Calculations on Tl2Ti4O9 in C2/m with r²SCAN yield a crystallographic density D$_x$ of 5.88 g/cm3, an energy relative to competing phases of 1 meV/atom and a cohesive energy per atom of 6.07 eV/atom. Calculations on PrPd6In6 in P6/mmm, No. 191 with r²SCAN+rVV10 yield a ΔE$_f$ of -0.6 eV/atom. Calculations on CdGa$_2$Ge$_2$Te$_2$I$_2$ in No. 164 with r²SCAN+D4 yield an atomic volume of 31 A^3/atom. With a symmetry test for polarity (on r²SCAN+rVV10's structure), we obtain for ZrSn$_2$F$_8$ in No. 12 an intrinsic coercive field of 0.0 MV/cm.